Computed values

crystal; symmetry; case; theory; remark; result
clean (111) surface of copper; -; "surface Cu atom (bonded to H and 9 Cu; level with the adsorbate-free surface's top heavy atom; one of 2 alike) beside the adsorbed product of the step GeH4 → GeH3* + H*, surface coverage 1.14 nm⁻²"; RPBE ΔSCF on r²SCAN+rVV10 geometries; "its lab check passed, but had no case like this; the product may have lower forms"; "Cu 2p3/2 BE (vs. EF, one-point calibration to experiment) 932.73 eV; Cu 2p3/2 core-level shift with respect to the substrate line -0.08 eV"
bare GaAs(110); -; "etch step (*As)2(*AsH)GaCl → the surface without it + GaCl(g) (GaCl leaving; once the site has reacted with 1 HCl), 1.35 nm² cell"; HSE06-D3(BJ)//r²SCAN+rVV10; its k-points omit Γ, so the gap may be too wide; "theoretical electronic band gap of the thin slab prior to the step, with surface states included 2.05 eV; slab HOMO energy vs. vacuum before the reaction step -5.94 eV; vacuum-referenced lowest unoccupied eigenvalue of the slab prior to the step -3.89 eV; theoretical band gap Eg of the thin slab after reaction (surface states included, any gas-phase product removed) 1.75 eV; E_HOMO of the reacted slab (E_vac = 0, any gas product removed) -5.64 eV; lowest unoccupied orbital energy ε_LUMO of the slab relative to E_vac (post-step, any volatile product removed) -3.89 eV"
alpha-quartz SiO2; P3221; B on Si's site next to Ge on Si's site, net spin 1 μB at charge 0 and 0 μB at charge -1; DD-r²SCAN; "the carrier changes its orbital on the way; one vibration describes it poorly; such barriers missed their lab check, and real ones can be far lower"; hole capture barrier from Marcus theory (initial charge state -1) 0.32 eV
indium gallium oxide (amorphous, 2 In per 1 Ga); -; O atom (neighbours Ga at 1.84 Å (which has 4 O), In at 2.10 Å (5 O), In at 2.11 Å (5 O)), pristine structure from quench run 8, 1 eV line broadening, absolute energy scale set by the measured peak of ZnO; r²SCAN with a full core hole; "not checked against measurements; a learned potential made the glass"; "X-ray absorption cross-section σ at O K-edge peak 1 of 2 1.01 Mb; O K-edge XAS intensity at the top of peak 2 of 2 (as a cross section) 0.93 Mb"
O vacancy in the near-interface region of SiO₂ on strained Si₀.₅Ge₀.₅(001) (matched to Si); -; 0.1 Å into the amorphous SiO2 from interface 1, total charge 0, reaction: Si-Si + HF → Si-F + H-Si; r²SCAN; "one path at one site in one model; only H's modes are counted; not checked against measurements"; "ΔZPE of the forward barrier for H -0.162 eV; ZPE correction to the forward barrier (D) -0.115 eV; zero-point energy correction to the reverse barrier for hydrogen -0.104 eV; zero-point shift of the backward barrier, ²H -0.073 eV; ZPE correction to the reaction energy (H) -0.058 eV; zero-point energy contribution to ΔE of reaction, with deuterium -0.041 eV"
monoclinic HfO2; P21/c; La on Hf's site next to S on O's site, charge +1, on the O site with 3 Hf at 2.04 to 2.14 Å, atom: S with 1 O at 1.72 Å, 4 Hf at 2.52 to 3.31 Å and 1 La at 3.23 Å, part of the defect; PBEsol ΔSCF on r²SCAN geometries; such values missed their lab check, which had only other elements; ΔEB(S 2p) relative to S_O (q = 0) 2.82 eV
a-InGaZnO₄ cooled at a rate of 3 × 10¹² K/s; -; "Zn atom (bonded to 4 O; 3.60 Å from the defect) at an O vacancy (charge +2; the missing O was bonded to 3 Ga; nearest metals Ga at 1.6 Å, Ga at 2.1 Å, Ga at 2.7 Å, Ga at 2.7 Å and In at 3.2 Å)"; LAK on r²SCAN geometries; "such values missed their lab check; a learned potential made the glass; includes a lasting rearrangement of the glass"; ⁶⁷Zn NQCC (C_Q) -13.4 MHz
hexagonal La2O3; P-3m1; Cr on La's site, charge +1, spin 1, about C3v symmetry, nucleus: O with 1 Cr at 1.82 Å and 3 La at 2.40 to 2.41 Å, 1.82 Å from the atom with the most spin; DD-PBE0 on HSE06 geometries; -; "¹⁷O isotropic hyperfine coupling constant -0.18 MHz; ¹⁷O anisotropic HFCC A_aniso (A∥ = A_iso + 2A_aniso) 4.76 MHz; ¹⁷O quadrupolar coupling constant CQ -4.07 MHz; spin-up minus spin-down electron count in the atom's Voronoi cell 0.050 electrons"
gaseous Co(acac)(C2H4); -; name: (acetylacetonato)(ethylene)cobalt; ωB97M-V//ωB97X-D3(BJ); not checked against measurements; "vertical ionization energy 7.22 eV; adiabatic IP 6.49 eV; adiabatic electron affinity Eea 0.21 eV; anion VDE 0.37 eV"
3C-silicon carbide; No. 216; Mg atom occupying a Si lattice site (Mg_Si), net spin moment: 2 μB for charge 0, 1 μB for charge -1; r²SCAN + one-dimensional multiphonon theory with HSE06 coupling; "from an extrapolated curve; other routes probably dominate; such values missed their lab check badly, and real capture can be far faster"; direct multiphonon hole capture cross-section at room temperature, charge state -1 6.3e-15 cm²
fluorinated anatase TiO₂(101) with terminal F at 5.2 per nm² and bridging F at 5.2 per nm²; -; etch step *TiF + *O + HF(g) + HF(g) → *TiF-F + *O-H + HF(g), where F is shared with Ti (HF splitting its H-F bond over TiF and O, with a second HF as the proton's relay), at a site with one Ti that starts bonded to O at 1.86, O at 1.93, O at 1.93, O at 1.96, O at 2.00 and F at 1.98 Å, 1.16 nm² cell; transition-state theory on r²SCAN+rVV10; "not checked against measurements; the products lie above the transition state"; "common logarithm of the rate coefficient in s⁻¹ for crossing the barrier from the adsorbed state at 25 °C -2.8; common logarithm of the rate coefficient in s⁻¹ for crossing the barrier from the adsorbed state at 250 °C 2.7; common logarithm of the rate coefficient in s⁻¹ for crossing the barrier from the adsorbed state at 600 °C 5.6"
gaseous AlCl2(NHtBu); -; name: (tert-butylamido)dichloroaluminium; CCSD(T)//ωB97X-D3(BJ); not checked against measurements; "adiabatic IP 8.74 eV; adiabatic electron affinity Eea 0.70 eV; anion VDE 2.01 eV"
α-gallium nitride; -; As–Be defect pair (As_N–Beᵢ), charge +2, Cs symmetry, local vibrational mode: the 6th highest of 7, in a phonon gap; r²SCAN; its lab check passed, but had no case like this; "harmonic vibrational wavenumber 426 cm⁻¹; harmonic LVM frequency for ¹⁵N instead of ¹⁴N at one nitrogen located 1.71 Å from the defect beryllium 421 cm⁻¹"
OH-terminated m-ZrO₂(-111) (4.5 bridging OH nm⁻²); -; "surface O atom (bonded to H and Zr, and to Hf of the adsorbate; donating an H bond to O; 0.9 Å above the adsorbate-free surface's top heavy atom) beside reacted Hf(NEt2)4 (turned into C16H41HfN4 (with H from the slab, on O)), surface coverage 0.56 nm⁻²"; HSE06 ΔSCF on r²SCAN+rVV10 geometries; "its lab check passed, but had no case like this; other products may be lower"; "binding energy Eb of the oxygen 1s level with respect to the vacuum level of the surface without adsorbates (calibrated to one measured line) 535.58 eV; O 1s core-level shift with respect to the substrate line 0.95 eV"
elementary step cyclo[CH₂CH₂CH₂CH₂CH]* → cyclo[CH₂CH₂CH₂CHCH]* + H* on tetragonal MoSi₂(110) with mixed Mo/Si termination; -; -; rev-vdW-DF2; "this method missed its lab check; only an estimate, as no saddle converged"; activation energy from the adsorbed reactant 0.50 eV
P21/c Hf₀.₅Zr₀.₅O₂ with Se substituting for 1.56% of the anions; -; unstressed, disorder represented by a single Hf₁₆Zr₁₆O₆₃Se quasirandom cell; HSE; not checked against measurements; mean high-frequency relative permittivity 4.53
short-circuited TaN(111)/wz-Al₀.₈₆Sc₀.₁₄N(0001)/TaN(111) heterostructure with each electrode terminated by its N plane; -; ferroelectric: 8 cation layers, single domain, ordering: zigzag minority-cation chains, electrodes: rock-salt TaN strained to the ferroelectric, interfaces: abrupt; PBEsol on r²SCAN+rVV10 geometries; "the same calculation in HSE06 missed its lab check; an electrode reconstructed"; "conduction-band offset from the electrode Fermi level (P away from the interface) 2.08 eV; electron barrier height for polarization directed toward the interface 2.01 eV; φBp at the interface where P points from the electrode into the film 1.28 eV; p-type SBH (polarization into the interface) 1.35 eV"
bare Si(111), with adatoms and rest atoms (2×2); -; Cl atom (bonded to Si of the surface) of reacted ZrCl4 (split into Cl3Zr (on Si) and Cl (on Si)), coverage 0.65 per nm²; HSE06 ΔSCF on r²SCAN+rVV10 geometries; "not checked against measurements; the real surface's full reconstruction is left out; other products may be lower"; chemical shift ΔEb of the chlorine 2p3/2 binding energy relative to chlorine bonded to zirconium in ZrCl₄ vapour -2.18 eV
NH₃ adsorbed on Ru(0001) precovered with 1.3 hfac per nm²; -; 1.59 nm² cell, hfac: hexafluoroacetylacetonate; rev-vdW-DF2; "this method missed its lab check on clean surfaces; the clean surface's cell may differ in width"; change in adsorption energy relative to the clean surface (positive = weaker binding) -0.46 eV
wurtzite aluminum nitride; No. 186; Sc–Zr defect pair (Sc_Al–Zr_Al), charge -1, spin 1, about Cs symmetry, nucleus: Al with 4 N at 1.84 to 1.90 Å, 3.19 Å from the atom with the most spin, mean of 2 alike; PBEsol on HSE06 geometries; the isotropic part lacks core polarization; "isotropic component of the aluminum-27 hyperfine interaction 2.82 MHz; b(²⁷Al) = (A∥ − A_iso)/2 0.39 MHz"
rutile GeO2; P42/mnm; Pt on Ge's site, in its lowest form at each charge; HSE; not checked against measurements; "change in defect formation energy at -1.5% volumetric strain under hydrostatic deformation, charge state 0 109 meV; change in defect formation energy at +1.5% volumetric strain under hydrostatic deformation, charge state 0 -101 meV; change in defect formation energy at -2% biaxial strain in the (001) plane for charge state 0 116 meV; change in defect formation energy at +2% biaxial strain in the (001) plane for charge state 0 -44 meV; ΔE^f (q = 0, σ ∥ [100], ε = -1%) 9 meV; ΔE^f (q = 0, σ ∥ [100], ε = +1%) -13 meV"
bare InAs(111)B-(2×2); -; reaction GaCH3(g) → GaCH3* (adsorption of a growth species), cell cross-section 1.92 nm² parallel to the surface; RPBE//r²SCAN+rVV10; "not checked against measurements; includes a rearrangement of the surface"; adsorption energy E(surface + adsorbate) − E(surface) − E(free adsorbate) -1.08 eV
the aqueous cleavage of the Si-Si bond of SiF3-SiH2F (a cluster model of silicon) by OH⁻; -; 3 further explicit waters, etchant at 1 mol/L, associative path; PBE0-D3(BJ)/SMD//B3LYP-D4; "this method missed its lab check; no saddle was found, so a constrained structure stands in for it"; activation free energy from the separated reactants to the first transition state (Si–O bond formation) at 25 °C 34.1 kJ mol⁻¹
gaseous ZnH(SH); -; name: hydrido(sulfanyl)zinc; G0W0@ωB97X-D3(BJ)//ωB97X-D3(BJ); not checked against measurements; "binding energy of occupied level 2, counted from the highest, with levels of like energy grouped 10.8 eV; binding energy of occupied level 3, counted from the highest, with levels of like energy grouped 12.5 eV; binding energy of occupied level 4, counted from the highest, with levels of like energy grouped 13.9 eV; binding energy of occupied level 5, counted from the highest, with levels of like energy grouped 17.8 eV; binding energy of occupied level 6, counted from the highest, with levels of like energy grouped 17.8 eV; binding energy of occupied level 7, counted from the highest, with levels of like energy grouped 22.2 eV"